{"compound": "SnO2", "space_group": "Fd-3m", "system": "+3% shear strain between [110] and [001]", "method": "GGA-PBEsol", "remark": "doubtful", "harmonic mean of the directional hole effective masses [mₑ]": 3.226}
{"compound": "Co2Ta2SiGe", "space_group": "No. 6", "system": "lattice parameters set to Ta2Pt2SiGe values", "method": "AM05", "N(E) within ~0.2 eV of E_F [states/eV per atom]": 0.806}